With DFT-r2SCAN, we obtain for Mg$_2$InGa$_3$ (C2/c, no. 15) a reflectance (450 nm) of 87 %, a reflectance (550 nm) of 87 %, a reflectance (633 nm) of 87 % and a reflectance (650 nm) of 87 %.
Calculations on SrCu$_4$As$_2$ (R-3m, no. 166) with DFT-r2SCAN yield an electrons per atom (filled shells, Cu 3d) of 9.8, a band centre from the Fermi level (filled shells, Cu 3d) of -3.19 eV, an electrons per atom (filled shells, As 4s) of 1.7, a band centre from the Fermi level (filled shells, As 4s) of -11.67 eV, an electrons per atom (filled shells, As 4p) of 4.4 and a band centre from the Fermi level (filled shells, As 4p) of -3.76 eV.
With DFT-r2SCAN, we obtain for Hf$_6$AlSn (P4/mmm, no. 123) (remark: metallic, and in good metals electrons carry most of the heat) a bulk over shear modulus of 2.16, a longitudinal sound speed of 3.92 km/s, a transverse sound speed of 2.10 km/s, a mean sound speed of 2.34 km/s, a Debye temperature of 253 K and a minimum lattice thermal conductivity of 0.60 W/(m K).
With r2SCAN+U, we obtain for Ba$_3$FeSbO$_7$ (I4mm, no. 107) an electron mass (in the ab plane) of 0.55 m_e and an electron mass (along c) of 2.5 m_e.
With r2SCAN+rVV10, we obtain for Sr$_8$InBi$_5$ (I-4, no. 82) an electrons per atom (filled shells, In 5s) of 1.7, a band centre from the Fermi level (filled shells, In 5s) of -5.21 eV, an electrons per atom (filled shells, In 5p) of 2.5, a band centre from the Fermi level (filled shells, In 5p) of -1.10 eV, an electrons per atom (filled shells, Bi 6s) of 1.8 and a band centre from the Fermi level (filled shells, Bi 6s) of -9.91 eV.
With r2SCAN+rVV10, we obtain for K$_2$Li$_2$PaTe$_4$ (C2/m, no. 12) a sizes of spin moments (with spin-orbit coupling, Pa) of 0.97 μB.
Calculations on C$_5$H$_9$Al$_3$FN$_2$O$_{12}$P$_3$ (P-1, no. 2) with r2SCAN+rVV10 yield a shear modulus of 18.4 GPa, a Young's modulus of 47.8 GPa, a Poisson ratio of 0.30, a density of 2.16 g/cm³, a hydrostatic bulk modulus of 32.1 GPa and a universal anisotropy index of 3.1.
Calculations on Ti2Fe2Pt2GaAl (P-4m2) with DFT-r2SCAN yield a largest spin moment within a sphere of 2.09 μB and a best other order less best altermagnet of -3.9 meV per magnetic atom.
With DFT-r2SCAN, we obtain for Y3Cu4Ge4 (Immm) a nearest neighbours (Cu–Ge) of 2.32 Å, a nearest neighbours (Y–Ge) of 3.05 Å and a nearest neighbours (Y–Cu) of 3.08 Å.
Calculations on InAs (P4$_2$/mnm, no. 136) with r2SCAN+rVV10 shifted to the HSE06 gap yield a theoretical onset above band gap of 0.09 eV, an onset of direct absorption at 10 per μm of 2.29 eV, a direct absorption at 589 nm of 8.2 per μm and an efficiency of an ideal solar cell 0.5 μm thick by direct absorption of 15.8 %.
Calculations on Li$_2$Be$_2$S$_3$ (C2/c, no. 15) with DFT-r2SCAN yield a nearest neighbours (Be–S) of 2.07 Å and a nearest neighbours (Li–S) of 2.37 Å.
With r2SCAN+U, we obtain for MnFeTi$_2$O$_6$ (P1, no. 1) a magnetic moment of 0.0 μB per atom.
Calculations on C$_8$H$_5$NO$_3$ (P2$_1$/c, no. 14) with r2SCAN+rVV10 shifted to the HSE06 gap yield a refractive index at long wavelengths of 1.85, an electronic permittivity of 3.41, a refractive index at 589 nm of 1.95, a birefringence at long wavelengths of 0.521, a birefringence at 589 nm of 0.653 and a Abbe number of 8.0.
Calculations on Ag2Se4Tl2U (#12) with r2SCAN+rVV10 yield a formation energy of -0.8 eV per atom.
Experiment gives SiO2 (amorphous) an electron mass of 0.5 m_e (film, tunnelling effective mass, thermally grown thin oxide, Fowler-Nordheim tunnelling). Calculations on alpha-cristobalite SiO$_2$ with DFT-r2SCAN yield an electron effective mass of 0.54 electron masses.
Calculations on Ag3Au2Ge (Imma) with DFT-r2SCAN yield a states at the Fermi level of 0.29 per eV per atom.